DFT results

When ReIrGa5Si [No. 12] is calculated with r2SCAN, the net magnetization is 0.00 μB/atom.

We ran r2SCAN on BaGeC [No. 63] and found that its G is 34 GPa and its tensile modulus is 84 GPa.

We ran r2SCAN+rVV10 on TlScSe2 [No. 166] and found that its calculated density is 6.58 g/cc, its energy relative to the most stable decomposition products is -45 meV per atom and its cohesive energy of the solid is 4.44 eV atom⁻¹.

We ran r2SCAN on KTi4GeO2Te2 [P4mm] and found that its G is 34 GPa and its tensile modulus is 84 GPa.

When GaTeI [No. 62] is calculated with HSE06, the calculated smallest direct band-gap energy Eg,dir is 2.40 eV.

When RbMgP [P4/nmm] is calculated with r2SCAN, the bulk modulus is 29 GPa.

When LiAl3SiB2O10 [No. 4] is calculated with r2SCAN, the calculated density is 3.69 g/cc, the energy relative to the most stable decomposition products is 26 meV per atom and the cohesive energy of the solid is 6.37 eV atom⁻¹.

When Sc3RhS6 [No. 146] is calculated with r2SCAN+rVV10, the bulk modulus is 99 GPa.

When Mg4Rh7As6 [Im-3m] is calculated with r2SCAN, the ΔHf is -0.70 eV atom⁻¹.

We ran r2SCAN+rVV10 on Sr3Ta4O13 [No. 4] and found that its weighted surface energy γ̄ (Wulff shape) is 1.07 J/m², its area fraction of the dominant facet family in the Wulff shape is 48 % and its degree of flatness of the equilibrium particle shape is 2.05.

When the (010) surface of Mn4SiB4 [No. 71] is calculated with r2SCAN, the work function Φ is 5.13 eV.

We ran r2SCAN on Zn24Se6S17 [No. 6] and found that its bulk modulus is 71 GPa.

We ran r2SCAN on ScHf4N5 [R-3m] and found that its net magnetization is 0.00 μB/atom.

We ran r2SCAN on LaSn [No. 63] and found that its bulk modulus is 57 GPa.

When Li3Hg2Zn7In3S15 [No. 8] is calculated with r2SCAN, the shallow-donor binding energy in the hydrogenic effective-mass approximation is 9.2 meV, the aB* of a hydrogen-like donor is 41.1 angstrom and the total (electronic + ionic) dielectric constant ε0 for screening of a point charge is 19.0.

When AgTa2F12 [P-1] is calculated with r2SCAN+rVV10 (remark: the magnetic order is undecided), the net magnetization is 0.07 μB/atom.